DFT results

[hybrid DFT (HSE06)] Ca2AcNbN4 in Pmn21: calculated minimum direct band gap = 3.12 eV, calculated band gap with SOC = 2.94 eV, calculated lowest direct energy gap with spin–orbit effects = 3.03 eV
[hybrid DFT (HSE06)] NaTlNpBr6 in P-31c: calculated minimum direct band gap = 2.42 eV
[hybrid DFT (HSE06)] CuC5N2H5I in P-1: calculated minimum direct band gap = 1.61 eV, calculated band gap with SOC = 1.50 eV, calculated lowest direct energy gap with spin–orbit effects = 1.50 eV
[r2SCAN+rVV10] K3Bi2PuTe6 in C2/m: calculated minimum direct band gap = 1.01 eV, calculated band gap with SOC = 0.65 eV
[DFT (r2SCAN)] Li5AgS3 in C2/c: calculated minimum direct band gap = 2.78 eV
[hybrid DFT (HSE06)] C23H14O in P-1: calculated minimum direct band gap = 2.52 eV, calculated band gap with SOC = 2.49 eV
[hybrid DFT (HSE06)] La4Cu6MgS10 in P-1: calculated minimum direct band gap = 2.75 eV, calculated band gap with SOC = 2.51 eV
[hybrid DFT (HSE06)] Na2ZnO2 in P21/c: calculated minimum direct band gap = 3.12 eV, calculated band gap with SOC = 3.12 eV
[r2SCAN+U] UP2O7 in Pna21: calculated minimum direct band gap = 1.83 eV, calculated band gap with SOC = 1.63 eV
[hybrid DFT (HSE06)] SrCoTeO6 in C2: calculated minimum direct band gap = 3.09 eV, calculated band gap with SOC = 3.08 eV
[hybrid DFT (HSE06)] SrBiGaO4 in Cmcm: calculated minimum direct band gap = 3.57 eV, calculated band gap with SOC = 2.57 eV, calculated lowest direct energy gap with spin–orbit effects = 3.05 eV
[r2SCAN+rVV10] Rb3GeSe3 in C2/m: calculated minimum direct band gap = 2.27 eV
[hybrid DFT (HSE06)] Mg(H2PO4)2·4H2O in P-1: calculated minimum direct band gap = 7.65 eV, calculated band gap with SOC = 7.59 eV
[hybrid DFT (HSE06)] La3InS6 in Cmc21: calculated minimum direct band gap = 3.26 eV, calculated band gap with SOC = 3.25 eV
[hybrid DFT (HSE06)] Ta3SeBr4Cl3 in P3m1: calculated minimum direct band gap = 1.64 eV, calculated band gap with SOC = 1.64 eV, calculated lowest direct energy gap with spin–orbit effects = 1.64 eV
[hybrid DFT (HSE06)] NaLa2PtO6 in P21/c: calculated minimum direct band gap = 1.02 eV
[r2SCAN+rVV10] NaMnPaSe4 in Imma: calculated minimum direct band gap = 1.02 eV, calculated band gap with SOC = 0.78 eV
[hybrid DFT (HSE06)] BaDyFe4O7 in P1 (remark: 4f levels left out): calculated minimum direct band gap = 2.23 eV
[hybrid DFT (HSE06)] Ag2SnTe3 in Cc: calculated minimum direct band gap = 0.41 eV, calculated band gap with SOC = 0.20 eV, calculated lowest direct energy gap with spin–orbit effects = 0.20 eV [experimental value: Ag2SnTe3 (phase not stated): band gap = 0.08 eV (electrical)]
[hybrid DFT (HSE06)] Li3U2PuS6 in C2/m: calculated minimum direct band gap = 0.21 eV
[hybrid DFT (HSE06)] Rb2TlAs in P21/m: calculated minimum direct band gap = 0.93 eV, calculated band gap with SOC = 0.93 eV, calculated lowest direct energy gap with spin–orbit effects = 0.93 eV
[hybrid DFT (HSE06)] HgPdS2 in C2/c: calculated minimum direct band gap = 2.44 eV, calculated band gap with SOC = 1.89 eV, calculated lowest direct energy gap with spin–orbit effects = 2.41 eV
[hybrid DFT (HSE06)] KCdZnCl5 in C2/c: calculated minimum direct band gap = 4.96 eV, calculated band gap with SOC = 4.91 eV
[GW (G0W0@HSE06)] ZnRuO4 in P2/c: calculated minimum direct band gap = 1.14 eV, quasiparticle residue at the top of the valence band = 0.71, quasiparticle renormalization factor Z at the CBM = 0.71